{"compound": "CuF2MgO", "space_group": "Cc", "method": "r²SCAN", "V/N [Å^3/atom]": 11}
{"compound": "Ir2Sn5Zn3", "space_group": "P3", "method": "r²SCAN", "V/N [Å^3/atom]": 22}
{"compound": "Cr2O6V", "space_group": "Cm", "method": "r2SCAN+U", "E_form [eV per atom]": -2.2}
{"compound": "HgReO3", "space_group": "Pn-3", "method": "r2SCAN+rVV10", "V/N [Å^3/atom]": 14}
{"compound": "Ba5TbTe3", "space_group": "P-1", "method": "r²SCAN", "mass per unit volume [g cm⁻³]": 4.75, "energy relative to competing phases [meV per atom]": 36, "density of states at the Fermi level [per eV per atom]": 0.35}
{"compound": "BeCo2Ti (101)", "space_group": "P4/mmm", "method": "r²SCAN", "vacuum work function [eV]": 4.4}
{"compound": "Cl3GaMg", "space_group": "R-3c", "method": "r²SCAN", "calculated VBM–CBM gap [eV]": 4.2}
{"compound": "CuMnVSe4", "space_group": "Pm", "method": "r2SCAN+rVV10", "largest atom-resolved magnetic moment [μB]": 3.74, "magnetic polarization J [T]": 0.42, "abs((N_↑ − N_↓)/(N_↑ + N_↓)) at E_F [%]": 85, "energy change from FM to the most stable non-FM ordering [meV per magnetic atom]": 44}
{"compound": "ZnCrTiSe3S", "space_group": "P41", "method": "HSE06+D3", "calculated VBM–CBM gap [eV]": 1.0}
{"compound": "Ti2V", "space_group": "P-3m1", "method": "r2SCAN+D4", "E_form [eV per atom]": 0.0}
{"compound": "As4InLaMg3", "space_group": "R3m", "method": "r2SCAN+rVV10", "E_form [eV per atom]": -0.9}
{"compound": "NbSe8Zr3", "space_group": "R-3m", "method": "r2SCAN+rVV10", "largest atom-resolved magnetic moment [μB]": 0.44, "magnetic polarization J [T]": 0.00, "abs((N_↑ − N_↓)/(N_↑ + N_↓)) at E_F [%]": 0.00, "energy change from FM to the most stable non-FM ordering [meV per magnetic atom]": -6}
{"compound": "Sr3Te5W", "space_group": "Pm", "method": "r²SCAN", "calculated VBM–CBM gap [eV]": 0.0}
{"compound": "Co2FeNb3Te6 (10-10)", "space_group": "P31m", "method": "r2SCAN+rVV10", "surface energy σ [J/m^2]": 1.2}
{"compound": "AlOSc3", "space_group": "Pm-3m", "method": "r²SCAN", "shear modulus [GPa]": 70, "elastic modulus (E) [GPa]": 174}
{"compound": "Cu5Te2", "space_group": "R-3m", "system": "no spin", "method": "r2SCAN+rVV10", "V/N [Å^3/atom]": 17}
{"compound": "Fe3Mn (110)", "space_group": "Fm-3m", "method": "r²SCAN", "vacuum work function [eV]": 4.6}
{"compound": "N4NbSi2", "space_group": "P63/mmc", "system": "double counting: following, bands: pbesol, kelvin: 600", "method": "PBEsol+DMFT at 600 K", "DMFT magnetic-ion character of the band-edge states (lesser of the two edge values, 0 if there is no gap or a broad band defines it) [%]": 0.00}
{"compound": "TiMoCo2Si2", "space_group": "I-42d", "system": "(101) surface, no spin", "method": "r2SCAN+rVV10", "surface energy σ [J/m^2]": 3.2}
{"compound": "ordered Sn0.5Si0.5O2", "space_group": "I-42m", "method": "r2SCAN+rVV10", "E_form [eV per atom]": -2.2}
{"compound": "BeCo2 (111)", "space_group": "I4/mcm", "method": "r²SCAN", "vacuum work function [eV]": 4.5}
{"compound": "CoFe", "space_group": "P63/mmc", "method": "r²SCAN", "largest atom-resolved magnetic moment [μB]": 2.97, "magnetic polarization J [T]": 2.34, "abs((N_↑ − N_↓)/(N_↑ + N_↓)) at E_F [%]": 36, "energy change from FM to the most stable non-FM ordering [meV per magnetic atom]": 177, "measured": "Fe0.5Co0.5 (B2, Pm-3m): ordered moment 3 μB (for Fe, ordered alloy, approximate value, polarised neutron diffraction); CoFe (phase not stated): saturation magnetisation 2.45 T (Permendur, nominal 50% Co)"}
{"compound": "FeF3", "space_group": "P6/mmm", "method": "r2SCAN+U", "E_form [eV per atom]": -2.6, "measured": "FeF3 (R-3c): formation enthalpy -1042 kJ/mol (298 K)"}
{"compound": "FH3O19P4V6", "space_group": "P1", "method": "r2SCAN+U", "V/N [Å^3/atom]": 11}